Relaxed structures from a DFT study of these cases:
- C on O's site with added H near the interface of amorphous HfO2 on amorphous InGa3Zn2O8
- C on O's site near the interface of amorphous HfO2 on amorphous InGa3Zn2O8

They can include metastable forms and reference structures, such as a clean host or a free molecule. Learned potentials proposed many of the starting structures, and made any amorphous part.

A periodic cell (CGa30HHf40In10O159Zn20, charge +1), relaxed in r2SCAN:
261
Lattice="11 0 0 0 11 0 0 0 25.96" pbc="T T T"
O 6.298 8.423 0.038
Ga 0.877 4.881 0.174
O 0.641 1.345 0.365
Ga 1.84 9.388 0.562
O 4.335 0.019 0.664
O 4.559 5.774 0.724
O 0.51 8.128 0.842
O 3.48 8.483 0.9
Zn 4.834 1.915 0.996
O 10.3 5.877 0.958
In 9.78 2.436 1.094
O 7.753 9.988 1.323
O 1.869 5.556 1.642
Zn 7.34 0.86 1.739
O 7.226 5.849 1.713
Zn 7.101 8.01 1.814
In 9.828 9.834 1.849
O 1.079 10.392 1.958
Ga 1.445 1.301 2.099
O 6.341 2.645 2.124
Zn 5.753 4.584 2.07
Ga 4.539 9.776 2.074
O 3.202 2.048 2.173
O 0.664 3.083 2.324
Ga 0.571 6.821 2.263
O 9.03 7.798 2.373
O 9.371 0.909 2.531
Ga 8.932 5.729 2.537
In 3.529 6.785 2.456
Zn 2.628 3.892 2.593
O 9.118 3.795 2.705
O 5.265 8.089 2.887
O 5.825 0.055 2.99
O 1.793 7.891 3.123
O 4.266 4.883 3.328
O 3.381 10.178 3.456
Zn 7.64 2.89 3.618
O 10.671 5.879 3.586
Zn 4.117 0.98 3.67
Ga 10.951 4.064 3.737
Ga 1.565 9.678 3.759
O 1.19 0.855 4.023
O 10.36 9.641 3.983
O 8.244 6.074 4.323
O 1.962 4.159 4.549
Ga 6.764 10.639 4.498
In 10.126 0.743 4.615
In 9.13 7.96 4.561
O 7.163 8.877 4.679
Ga 5.513 7.902 4.75
O 3.465 6.828 4.875
O 8.047 0.95 4.998
O 10.479 2.962 5.143
O 6.697 3.617 5.061
Ga 3.588 5.006 5.128
O 3.888 1.918 5.256
In 1.893 2.224 5.452
Ga 7.292 5.228 5.602
O 1.619 9.267 5.586
O 5.915 6.425 5.742
O 5.919 0.1 6.069
Ga 2.76 7.969 6.101
Zn 5.265 2.844 6.152
O 4.579 8.678 6.334
O 10.709 0.273 6.623
O 9.727 7.906 6.551
Zn 0.026 9.343 6.734
Ga 7.466 0.939 6.822
O 4.141 4.38 6.785
Ga 10.548 3.514 6.941
H 2.18 0.204 7.173
Ga 4.649 10.396 7.219
O 1.226 2.823 7.279
O 8.052 5.159 7.304
Zn 5.617 7.267 7.437
O 10.674 5.248 7.464
O 6.471 2.28 7.57
O 9.314 2.371 7.73
Ga 9.221 6.584 7.739
O 2.04 7.514 7.746
O 8.324 10.735 7.945
C 2.874 10.811 7.922
Ga 9.972 0.605 8.297
O 7.37 7.588 8.328
Zn 1.024 6.021 8.581
In 7.848 3.543 8.711
Ga 4.398 4.525 8.698
Ga 2.178 9.175 8.702
O 5.783 10.301 8.723
Zn 2.177 2.312 8.755
O 4.594 6.415 8.821
O 0.322 9.666 8.771
Ga 7.438 9.352 8.965
O 4.067 2.752 9.149
O 2.668 0.466 9.218
Zn 5.614 1.351 9.198
O 10.177 6.877 9.429
O 6.154 4.481 9.657
O 2.438 5.239 9.753
O 3.619 8.747 9.821
O 7.308 1.884 10.036
O 9.99 0.913 10.155
In 6.362 6.541 10.164
Ga 10.65 8.662 10.152
Ga 3.24 6.956 10.258
O 8.875 9.274 10.254
O 1.478 2.419 10.604
O 8.801 4.168 10.6
O 1.422 7.744 10.616
O 6.415 8.71 10.658
Ga 4.865 9.76 10.741
O 5.122 0.57 11.01
Ga 9.652 5.894 11.008
Ga 8.319 0.746 11.055
Zn 0.684 0.539 11.197
In 3.493 1.732 11.151
Ga 1.822 4.159 11.274
O 8.066 6.734 11.313
Zn 6.991 3.408 11.408
O 0.114 4.826 11.514
O 4.622 6.524 11.494
O 3.54 3.714 11.832
Ga 7.951 8.6 11.809
O 0.121 9.591 11.886
In 9.917 3.03 12.071
O 7.968 10.501 12.383
O 8.021 2.004 12.53
Ga 4.539 5.037 12.524
Ga 1.089 7.966 12.476
O 4.407 9.288 12.491
O 2.408 0.662 12.643
O 10.468 6.982 12.722
O 10.726 1.278 12.833
O 6.168 4.255 12.866
O 2.159 6.354 12.944
O 1.289 3.554 13.267
Zn 10.028 10.431 13.299
Zn 5.735 8.469 13.49
O 7.566 8.089 13.55
Zn 3.189 10.124 13.619
Hf 0.361 5.376 13.737
O 9.657 4.215 13.75
Hf 1.416 1.754 14.091
Hf 7.334 0.829 14.155
O 1.864 8.579 14.161
O 4.337 5.285 14.389
O 5.63 2.05 14.707
Zn 8.454 6.835 14.701
Hf 3.114 6.911 14.765
O 8.843 10.675 14.849
Hf 5.855 4.069 14.946
O 4.832 7.966 15.094
O 0.51 10.956 15.067
O 6.011 10.578 15.229
O 8.349 2.161 15.349
O 2.861 2.297 15.448
O 7.482 5.12 15.379
O 1.673 5.544 15.376
O 10.149 5.938 15.464
O 3.193 10.564 15.495
O 0.114 2.427 15.58
Hf 9.291 3.997 15.796
Hf 9.887 0.877 16.101
Hf 4.525 0.966 16.106
Hf 1.416 9.514 16.193
O 7.776 7.664 16.383
Hf 6.106 8.896 16.53
O 2.538 7.668 16.635
O 10.882 8.106 16.695
O 5.522 4.089 16.94
Hf 0.687 6.248 17.047
Hf 1.8 3.072 17.087
O 10.978 4.185 17.106
O 10.223 10.414 17.48
O 5.934 1.286 17.559
O 8.464 4.4 17.625
O 5.381 7.286 17.645
Hf 6.883 5.777 17.748
Hf 9.112 8.522 17.776
O 7.513 9.806 17.847
O 9.475 1.889 17.869
O 3.51 2 17.854
O 4.898 9.841 17.911
O 2.172 10.104 17.896
O 2.199 4.872 18.019
O 1.042 1.794 18.417
Hf 3.596 8.177 18.45
Hf 5.303 2.967 18.716
O 8.227 6.92 18.788
Hf 10.028 3.712 18.912
O 10.742 5.842 18.898
O 1.609 7.6 19.022
Hf 6.404 0.054 19.206
Hf 10.066 0.461 19.234
Hf 2.683 0.571 19.283
O 6.056 4.909 19.349
O 10.112 8.537 19.554
O 3.778 6.553 19.697
O 6.914 2.19 19.75
Hf 1.76 5.689 19.915
O 4.633 0.99 19.959
O 3.243 9.509 20.105
O 8.353 10.881 20.114
O 8.828 4.58 20.249
O 0.78 10.879 20.165
O 0.71 3.939 20.289
O 9.875 2.128 20.435
O 4.251 3.499 20.401
Hf 9.462 6.551 20.47
Hf 0.95 8.853 20.549
O 6.145 9.813 20.908
O 2.375 1.691 21.079
Hf 4.74 5.393 21.137
Hf 7.599 3.306 21.291
O 0.401 6.852 21.285
O 8.083 7.755 21.353
Hf 0.561 2.331 21.521
O 2.642 5.607 21.74
Hf 8.091 9.697 21.808
O 6.636 4.958 21.948
Hf 4.38 9.104 21.858
O 10.283 9.54 21.931
Hf 4.227 2.066 21.969
O 5.302 7.235 22.006
O 2.297 8.481 22.151
O 4.242 0.022 22.513
O 6.241 2.177 22.495
O 9.127 5.742 22.476
O 8.715 2.844 22.922
O 4.255 4.014 22.882
Hf 7.235 6.726 22.945
O 0.488 3.51 23.12
Hf 1.648 6.8 23.072
O 0.456 0.968 23.217
O 7.172 8.767 23.487
O 8.675 10.809 23.495
Hf 10.671 10.195 23.749
Hf 9.671 4.405 23.861
O 3.184 1.762 24.008
O 0.343 8.248 23.966
O 4.298 8.974 24.01
Hf 7.13 2.231 24.406
O 3.119 6.392 24.403
O 0.317 5.826 24.505
O 5.809 5.998 24.451
Hf 3.951 10.912 24.556
O 6.105 0.355 24.695
Hf 1.289 2.212 24.654
O 8.472 6.666 24.739
Hf 4.159 4.51 24.77
O 8.038 3.983 25.038
O 1.959 10.336 24.968
Hf 7.514 9.978 25.153
Hf 4.652 7.494 25.341
O 5.445 3.036 25.404
Hf 10.204 7.397 25.391
O 10.68 3.526 25.527
O 2.344 3.856 25.468
O 9.613 9.453 25.498
Zn 7.218 5.54 25.8
O 8.248 1.342 25.901

A periodic cell (CGa30HHf40In10O159Zn20, charge +1), relaxed in r2SCAN:
261
Lattice="11 0 0 0 11 0 0 0 25.96" pbc="T T T"
O 6.344 8.391 0.025
O 8.192 1.512 0.063
Ga 0.882 4.9 0.153
O 0.833 1.333 0.287
Ga 1.834 9.428 0.516
O 4.192 0.166 0.571
Zn 4.463 2.097 0.689
O 4.519 5.826 0.76
O 10.322 5.943 0.95
O 0.351 8.387 0.951
O 3.494 8.574 0.952
In 9.819 2.418 1.079
Zn 6.908 0.902 1.444
O 7.699 10.1 1.352
O 1.848 5.669 1.601
O 7.19 5.809 1.679
In 9.731 9.784 1.781
Zn 6.98 8.046 1.866
O 1.952 10.467 2.047
Ga 1.335 1.28 2.133
O 3.133 2.17 2.143
Zn 5.646 4.678 2.061
O 6.032 2.691 2.183
Ga 4.046 10.142 2.175
O 10.319 0.754 2.287
O 0.651 3.154 2.291
Ga 0.534 6.88 2.263
O 8.934 7.788 2.32
Zn 2.526 3.985 2.539
Ga 8.876 5.723 2.5
O 9.074 3.776 2.639
In 3.507 6.859 2.552
O 5.596 0.106 2.808
O 5.26 7.995 2.932
O 1.747 7.949 3.121
Zn 4.679 1.885 3.382
O 4.158 4.872 3.369
Zn 7.616 2.844 3.557
O 10.623 5.891 3.562
Ga 10.896 4.06 3.727
O 10.47 9.57 3.876
Ga 1.543 9.678 3.884
O 8.103 0.971 3.952
O 3.497 10.014 3.999
O 1.224 0.766 4.15
Ga 6.87 10.65 4.084
O 8.202 6.075 4.288
In 10.103 0.691 4.521
In 9.189 7.929 4.496
O 7.262 8.919 4.521
O 1.857 4.094 4.579
Ga 5.629 7.943 4.718
O 6.568 3.628 4.939
O 3.192 6.773 4.902
O 10.353 2.878 5.041
O 3.965 1.808 5.138
Ga 3.436 5.025 5.15
In 1.961 2.193 5.444
Ga 7.206 5.213 5.518
O 5.911 0.059 5.595
O 5.851 6.423 5.721
O 1.607 9.275 5.736
Ga 4.052 10.627 5.658
Zn 5.199 2.96 6.146
Ga 2.778 7.955 6.194
O 4.593 8.677 6.175
O 9.707 7.89 6.501
O 10.209 0.073 6.563
Ga 10.463 3.403 6.82
O 3.975 4.38 6.806
Zn 0.021 9.303 6.837
O 10.692 5.17 7.145
O 1.062 2.535 7.245
O 8.04 5.066 7.177
Ga 6.437 0.437 7.268
Zn 5.577 7.362 7.384
C 3.63 0.072 7.526
Ga 9.237 6.458 7.548
H 3.373 1.141 7.568
O 6.274 2.241 7.551
O 9.206 2.463 7.745
O 2.111 7.389 7.804
Ga 9.538 0.692 8.142
O 7.866 10.671 8.114
O 7.392 7.451 8.223
O 4.92 10.928 8.231
Zn 0.981 5.857 8.32
In 7.646 3.535 8.63
O 0.565 9.666 8.713
Ga 4.128 4.633 8.759
O 4.553 6.63 8.847
Ga 2.359 10.278 8.813
Zn 1.699 2.48 8.996
Ga 7.731 9.059 8.991
O 3.673 2.854 9.182
O 10.225 6.763 9.194
Zn 5.28 1.727 9.34
O 5.948 4.542 9.495
Ga 2.902 7.355 9.544
O 2.418 5.399 9.621
O 3.465 9.117 9.817
O 1.954 0.687 9.97
O 9.758 0.811 9.988
Ga 10.878 8.581 10.048
O 7.101 2.013 10.075
In 6.273 6.545 10.153
O 9.092 9.102 10.233
O 6.427 8.903 10.361
O 8.809 4.114 10.457
O 1.051 3.079 10.701
Ga 9.52 5.817 10.684
O 1.363 7.647 10.687
Ga 4.841 9.874 10.835
O 4.856 0.695 10.933
Zn 0.404 0.346 11.021
Ga 8.199 0.87 11.015
O 8.071 6.794 11.158
In 3.201 1.896 11.284
Ga 1.799 4.708 11.396
Zn 7.195 3.442 11.538
O 3.487 3.931 11.729
O 10.955 5.276 11.691
O 5.02 6.645 11.829
Ga 7.954 8.709 11.753
O 0.168 9.539 11.89
In 10.216 3.097 12.018
O 7.702 10.568 12.21
O 8.261 2.033 12.502
Ga 4.658 5.023 12.53
O 4.682 9.359 12.549
Ga 1.142 7.973 12.56
O 10.918 1.217 12.722
O 6.217 4.145 12.932
O 2.119 6.251 12.889
O 2.734 0.819 12.984
O 1.226 3.626 13.287
Zn 5.709 7.897 13.255
O 10.583 7.333 13.431
O 7.606 8.112 13.428
Zn 10.356 10.379 13.434
Zn 3.467 10.145 13.697
O 9.663 4.165 13.806
Hf 0.254 5.444 13.878
Hf 7.359 0.753 14.083
Hf 1.442 1.832 14.105
O 2.104 8.576 14.111
O 4.326 5.203 14.393
Zn 8.912 7.297 14.599
O 5.661 2 14.677
O 8.913 10.641 14.706
Hf 3.164 6.856 14.758
Hf 5.821 3.998 15.006
O 4.91 7.876 15.015
O 0.555 10.871 15.054
O 8.358 2.084 15.34
O 6.095 10.588 15.274
O 1.666 5.569 15.4
O 2.888 2.328 15.502
O 7.407 5.026 15.567
O 10.097 5.879 15.633
O 3.303 10.507 15.588
O 0.167 2.319 15.663
Hf 9.208 3.975 15.833
Hf 9.882 0.83 16.088
Hf 4.566 0.975 16.107
O 7.92 7.796 16.209
Hf 1.535 9.46 16.171
Hf 6.16 8.845 16.436
O 2.649 7.638 16.626
O 10.967 8.088 16.685
O 5.425 3.967 16.986
Hf 1.797 3.006 17.137
O 10.981 4.121 17.129
Hf 0.698 6.203 17.091
O 10.174 10.373 17.473
O 5.939 1.227 17.581
O 5.469 7.196 17.576
O 8.458 4.282 17.722
Hf 9.139 8.492 17.741
Hf 6.886 5.654 17.75
O 9.491 1.837 17.862
O 3.494 1.907 17.885
O 4.956 9.726 17.932
O 7.52 9.733 17.851
O 2.153 10.055 17.919
O 2.208 4.82 18.03
Hf 3.678 8.096 18.431
O 1.03 1.737 18.495
O 8.252 6.86 18.704
Hf 5.285 2.876 18.756
Hf 10.043 3.658 18.923
O 10.763 5.787 18.928
O 1.655 7.526 19.005
Hf 10.093 0.423 19.217
Hf 6.416 10.963 19.178
Hf 2.69 0.507 19.3
O 6.096 4.797 19.38
O 10.144 8.476 19.542
O 3.832 6.471 19.659
O 6.919 2.124 19.772
Hf 1.787 5.63 19.925
O 4.641 0.952 19.972
O 3.273 9.436 20.096
O 8.371 10.829 20.085
O 0.787 10.819 20.189
O 0.747 3.892 20.299
O 8.873 4.554 20.298
O 9.868 2.084 20.436
O 4.201 3.469 20.398
Hf 9.472 6.538 20.45
Hf 0.985 8.798 20.506
O 6.15 9.774 20.893
O 2.381 1.621 21.103
Hf 4.762 5.351 21.127
Hf 7.604 3.28 21.26
O 0.412 6.83 21.287
O 8.071 7.736 21.319
Hf 0.566 2.282 21.501
O 2.67 5.635 21.75
Hf 4.405 9.069 21.847
Hf 8.102 9.685 21.781
O 10.265 9.51 21.935
Hf 4.23 2.032 21.953
O 6.649 4.937 21.961
O 5.309 7.204 21.971
O 2.294 8.491 22.16
O 6.236 2.177 22.506
O 9.135 5.774 22.499
O 4.278 10.993 22.501
O 8.722 2.816 22.904
O 4.251 4.008 22.856
Hf 7.226 6.721 22.922
O 0.495 3.518 23.071
Hf 1.642 6.821 23.067
O 0.445 0.973 23.218
O 7.12 8.775 23.43
O 8.646 10.825 23.479
Hf 10.662 10.196 23.725
Hf 9.703 4.388 23.805
O 3.207 1.752 23.981
O 0.336 8.25 23.997
O 4.334 8.947 24.014
Hf 7.142 2.268 24.374
O 3.108 6.446 24.424
O 0.303 5.838 24.505
O 5.784 6.04 24.453
Hf 3.907 10.869 24.514
Hf 1.329 2.246 24.611
Hf 4.163 4.602 24.7
O 8.441 6.779 24.741
O 6.134 0.382 24.771
O 8.029 4.052 24.94
O 1.936 10.252 24.863
Hf 7.481 9.916 25.096
O 5.451 3.123 25.346
Hf 10.174 7.416 25.396
Hf 4.639 7.53 25.43
O 10.694 3.53 25.514
O 2.375 3.894 25.451
O 9.541 9.469 25.452
Zn 7.221 5.578 25.767

A periodic cell (CGa30HHf40In10O159Zn20, charge -1), relaxed in r2SCAN:
261
Lattice="11 0 0 0 11 0 0 0 25.96" pbc="T T T"
O 6.271 8.428 0.012
Ga 0.818 4.87 0.181
O 0.642 1.339 0.37
Ga 1.817 9.396 0.576
O 4.48 5.796 0.711
O 4.145 10.982 0.669
Zn 4.682 1.886 0.757
O 10.27 5.879 0.943
O 0.408 8.204 0.888
O 3.434 8.503 0.99
In 9.74 2.461 1.094
O 7.704 10.023 1.303
O 1.81 5.578 1.642
Zn 7.3 0.94 1.702
O 7.141 5.877 1.7
Zn 7.056 8.05 1.796
In 9.798 9.825 1.782
O 1.197 10.423 1.99
O 3.145 2.091 2.068
O 6.057 2.559 2.114
Zn 5.806 4.518 2.149
Ga 1.413 1.325 2.151
Ga 4.393 9.889 2.219
O 0.552 3.112 2.278
Ga 0.512 6.832 2.267
O 8.988 7.793 2.329
O 9.439 0.854 2.422
O 8.88 3.787 2.549
Zn 2.546 3.886 2.507
Ga 8.851 5.691 2.538
In 3.494 6.73 2.574
O 5.738 0.098 2.879
O 5.211 8.119 2.901
O 1.748 7.899 3.13
O 4.207 4.775 3.239
Zn 4.713 1.844 3.403
O 10.592 5.849 3.564
Ga 0.065 4.066 3.817
Ga 1.439 9.665 3.778
O 3.34 10.226 3.763
O 10.385 9.626 3.908
O 1.107 0.898 4.061
Zn 8.049 2.924 4.072
O 8.12 6.148 4.294
Ga 6.831 10.767 4.317
In 9.15 7.966 4.516
In 10.062 0.729 4.577
O 1.785 3.876 4.557
O 7.244 9.01 4.58
O 8.014 1.058 4.749
Ga 5.679 7.973 4.696
O 3.134 6.397 4.824
O 3.964 2.56 4.976
O 10.03 3.071 5.005
O 6.614 3.752 5
Ga 3.494 4.595 5.079
O 5.603 0.124 5.638
Ga 7.171 5.347 5.637
O 1.561 9.131 5.588
Ga 3.823 10.395 5.624
In 2.023 1.89 5.734
O 5.961 6.674 5.911
O 4.323 8.611 5.879
Ga 2.616 7.675 5.965
Zn 5.364 2.907 6.25
O 9.64 8.022 6.52
O 10.581 0.297 6.595
Ga 10.372 3.61 6.771
O 4.186 4.448 6.84
Zn 0.035 9.37 6.784
C 2.967 0.384 7.023
O 10.611 5.391 7.047
O 1.063 3.033 7.23
O 8.072 5.057 7.225
Ga 6.502 0.172 7.252
H 3.771 1.001 7.45
Zn 5.503 7.802 7.481
O 6.272 1.976 7.634
Ga 9.168 6.594 7.625
O 2.073 7.335 7.678
O 9.268 2.556 7.78
O 8.166 10.744 7.993
Ga 9.692 0.788 8.134
O 5.917 9.644 8.078
Zn 0.978 5.808 8.248
O 7.535 7.398 8.373
Ga 2.282 10.451 8.592
In 7.681 3.53 8.672
Ga 4.171 4.728 8.699
O 0.524 9.693 8.676
Zn 1.68 2.57 8.92
O 4.574 6.728 8.858
Ga 7.604 9.175 8.924
O 3.682 2.934 9.182
O 10.279 6.801 9.244
Zn 5.336 1.893 9.344
Ga 2.872 7.443 9.399
O 5.974 4.557 9.461
O 3.426 9.236 9.514
O 2.422 5.454 9.569
O 1.905 0.765 9.87
O 9.822 0.935 10.024
Ga 10.84 8.597 9.999
In 6.364 6.563 10.108
O 7.115 2.095 10.187
O 9.05 9.178 10.214
O 8.881 4.135 10.491
O 6.447 8.835 10.492
O 4.759 0.611 10.604
O 1.417 7.739 10.644
O 1.139 3.124 10.717
Ga 9.573 5.851 10.716
Ga 4.805 9.794 10.665
Zn 0.438 0.321 10.994
Ga 8.255 0.906 11.024
In 3.193 1.929 11.169
Ga 1.876 4.794 11.328
O 8.128 6.775 11.259
Zn 7.354 3.513 11.647
O 3.516 3.954 11.742
O 0.028 5.293 11.697
Ga 7.969 8.737 11.724
O 5.134 6.609 11.824
O 0.168 9.553 11.88
In 10.333 3.088 12.004
O 7.672 10.64 12.223
O 4.5 9.286 12.382
O 8.39 2.045 12.539
Ga 4.73 5.011 12.512
Ga 1.178 7.998 12.513
O 0.049 1.216 12.734
O 2.894 0.911 12.948
O 2.151 6.282 12.862
O 6.249 4.101 12.996
Zn 5.701 7.969 13.165
O 1.259 3.63 13.357
O 10.618 7.355 13.412
O 7.596 8.222 13.428
Zn 10.414 10.398 13.436
Zn 3.485 10.17 13.639
O 9.702 4.173 13.799
Hf 0.285 5.459 13.863
Hf 7.433 0.766 14.084
Hf 1.562 1.845 14.099
O 2.118 8.586 14.098
O 4.323 5.213 14.377
Zn 8.951 7.408 14.534
O 5.739 1.998 14.712
Hf 3.191 6.88 14.724
O 8.969 10.66 14.715
Hf 5.763 3.993 15.043
O 4.934 7.909 14.961
O 0.581 10.819 15.044
O 8.464 2.108 15.349
O 6.138 10.585 15.269
O 1.682 5.614 15.386
O 3.023 2.389 15.499
O 3.328 10.533 15.533
O 7.353 5.036 15.595
O 10.096 5.921 15.613
O 0.37 2.215 15.74
Hf 9.157 4.055 15.802
Hf 9.953 0.841 16.103
Hf 4.606 0.965 16.104
Hf 1.577 9.443 16.148
O 7.966 7.849 16.163
Hf 6.18 8.83 16.408
O 2.703 7.647 16.616
O 0 8.097 16.696
O 5.417 3.95 17.039
Hf 1.828 2.989 17.132
O 10.963 4.11 17.077
Hf 0.687 6.191 17.074
O 10.145 10.371 17.489
O 5.947 1.2 17.603
O 5.487 7.164 17.551
O 8.453 4.265 17.726
Hf 9.142 8.486 17.736
Hf 6.859 5.605 17.803
O 9.519 1.822 17.882
O 3.499 1.879 17.887
O 4.96 9.69 17.921
O 7.507 9.695 17.881
O 2.171 10.086 17.888
O 2.187 4.818 18.02
Hf 3.693 8.071 18.433
O 1.052 1.772 18.536
O 8.238 6.844 18.692
Hf 5.27 2.832 18.798
Hf 10.058 3.643 18.907
O 10.753 5.774 18.911
O 1.661 7.522 18.999
Hf 10.069 0.405 19.246
Hf 6.403 10.929 19.198
Hf 2.675 0.503 19.307
O 6.114 4.741 19.442
O 10.134 8.453 19.545
O 3.837 6.434 19.658
O 6.915 2.093 19.782
Hf 1.774 5.625 19.918
O 4.624 0.933 19.98
O 3.261 9.415 20.093
O 8.35 10.809 20.102
O 0.78 10.789 20.172
O 0.734 3.899 20.319
O 8.876 4.533 20.292
O 9.875 2.07 20.445
O 4.188 3.449 20.436
Hf 9.45 6.525 20.452
Hf 0.971 8.778 20.51
O 6.124 9.768 20.925
O 2.359 1.609 21.125
Hf 4.721 5.335 21.19
Hf 7.56 3.3 21.252
O 0.393 6.807 21.273
O 8.045 7.723 21.32
Hf 0.554 2.289 21.526
O 2.645 5.621 21.748
Hf 8.083 9.667 21.81
Hf 4.363 9.065 21.869
O 10.245 9.506 21.936
Hf 4.191 2.029 22.012
O 6.616 4.936 21.999
O 5.277 7.204 21.989
O 2.262 8.469 22.157
O 6.203 2.158 22.486
O 9.111 5.773 22.496
O 4.212 10.982 22.527
O 8.678 2.837 22.89
O 4.208 3.998 22.906
Hf 7.204 6.727 22.955
O 0.466 3.498 23.106
Hf 1.607 6.793 23.081
O 0.415 0.958 23.235
O 7.132 8.768 23.468
O 8.632 10.812 23.488
Hf 10.644 10.174 23.746
Hf 9.653 4.383 23.821
O 3.147 1.724 24.034
O 0.298 8.222 23.971
O 4.256 8.93 24.02
Hf 7.099 2.249 24.375
O 3.072 6.416 24.41
O 0.273 5.815 24.504
O 5.758 6.027 24.455
Hf 3.871 10.848 24.556
O 6.024 0.366 24.742
Hf 1.253 2.204 24.671
Hf 4.116 4.561 24.788
O 8.411 6.714 24.758
O 1.873 10.27 24.93
O 7.995 4.013 24.982
Hf 7.46 9.991 25.144
O 5.423 3.075 25.343
Hf 10.155 7.386 25.399
Hf 4.598 7.499 25.434
O 10.636 3.513 25.5
O 2.303 3.864 25.469
O 9.564 9.456 25.474
Zn 7.168 5.543 25.794
O 8.191 1.377 25.881
